Task: estimate the r2SCAN+U result for KMoF4 in P-1, No. 2.
Answer: per-atom electron population of the occupied K(3p) states 6.0, normalized first moment of the occupied K 3p projected density of states about the VBM -12.12 eV, per-atom electron population of the occupied Mo(4d) states 3.8, normalized first moment of the occupied Mo 4d projected density of states about the VBM -2.70 eV, per-atom electron population of the occupied F(2p) states 5.6 and normalized first moment of the occupied F 2p projected density of states about the VBM -4.43 eV

Q: What does r2SCAN give for Zr3Al2 in P42/mnm, No. 136?
A: The per-atom electron population of the occupied Zr(4d) states is 3.1, the band center ε_4d − EF of occupied Zr states is -1.26 eV, the per-atom electron population of the occupied Al(3p) states is 2.3 and the band center ε_3p − EF of occupied Al states is -2.11 eV.

Task: estimate the r2SCAN result for Mg2Ag7 in Cmcm, No. 63.
Answer: reflectivity at 450 nm 83 %, reflectivity at 550 nm 91 %, reflectivity at 633 nm 91 % and reflectivity at 650 nm 91 %

Task: estimate the r2SCAN result for WRhPt3 in C2/c, No. 15.
Answer: ρλ figure of merit along the worst transport axis 19.4 ×10⁻¹⁶ Ω m²

Q: What does r2SCAN+rVV10 give for La6SnSe5 in C2/m, No. 12?
A: The Drude plasma frequency is 3.61 eV, the root-mean-square Fermi velocity is 5.58 ×10⁵ m/s, the product of electrical resistivity ρ and carrier mean free path λ is 21.8 ×10⁻¹⁶ Ω m², the smallest intraband plasma frequency is 3.49 eV, the largest intraband plasma frequency is 3.79 eV and the figure of merit ρλ along the optimal transport axis is 20.1 ×10⁻¹⁶ Ω m².

Q: What does r2SCAN give for SrFeRuAs2 in I-4m2, No. 119?
A: The ρλ figure of merit along the worst transport axis is 85.7 ×10⁻¹⁶ Ω m².

Task: estimate the r2SCAN+U shifted to the HSE06 gap result for MgV5O12 in P1, No. 1.
Answer: principal refractive index at 589 nm (23° from b) 2.23, RI at 589 nm (vibration direction 21° from a) 2.60 and refractive index at 7° from [001] at a wavelength of 589 nm 2.63

Q: What does r2SCAN give for Mg4IrAu2 in R-3m, No. 166?
A: The reflectivity at 450 nm is 66 %, the reflectivity at 550 nm is 61 %, the reflectivity at 633 nm is 56 % and the reflectivity at 650 nm is 56 %.

Task: estimate the r2SCAN result for CaBeB2O5 in P21/c, No. 14.
Answer: 11 component of the elastic stiffness tensor in Voigt notation 309 GPa, 12 component of the elastic stiffness tensor in Voigt notation 74.1 GPa, 13 component of the elastic stiffness tensor in Voigt notation 41.8 GPa, 22 component of the elastic stiffness tensor in Voigt notation 90.0 GPa, 23 component of the elastic stiffness tensor in Voigt notation 1.5 GPa and 33 component of the elastic stiffness tensor in Voigt notation 137 GPa

Task: estimate the r2SCAN result for Ba2SrIr3O12 in Cm.
Answer: electronic DOS at the Fermi energy 0.35 per eV per atom

Q: What does r2SCAN give for YNbB4 in P6/mmm, No. 191?
A: The Y 4d projected DOS at the Fermi level (states/eV per Y atom) is 0.24, the Nb 4d projected DOS at the Fermi level (states/eV per Nb atom) is 0.45 and the B 2p projected DOS at the Fermi level (states/eV per B atom) is 0.063.

Task: estimate the r2SCAN+U result for CaVSi4O11 in Pna21.
Answer: per-atom electron population of the occupied V(3d) states 3.0, normalized first moment of the occupied V 3d projected density of states about the VBM -2.94 eV, per-atom electron population of the occupied Si(3p) states 0.9, normalized first moment of the occupied Si 3p projected density of states about the VBM -6.48 eV, per-atom electron population of the occupied O(2p) states 5.1 and normalized first moment of the occupied O 2p projected density of states about the VBM -4.50 eV

Task: estimate the r2SCAN+rVV10 result for (NH4)2TcCl6 in Fm-3m, No. 225.
Answer: effective mass of electrons 2.00 m0

Task: estimate the r2SCAN result for BaRu2In9 in P6/mmm, No. 191.
Answer: interband part of Im ε(ω) at a photon energy of 3 eV 17 and interband part of Im ε(ω) at a photon energy of 5 eV 6.8

Task: estimate the HSE06 result for Cu6SnWSe8 in F-43m.
Answer: computed band-gap energy (incl. SOC) 0.99 eV

Task: estimate the r2SCAN result for Na3CmF8 in I4/mmm, No. 139.
Answer: site-projected magnetic moment of curium 5.20 Bohr magnetons and fluorine site moment -0.08 Bohr magnetons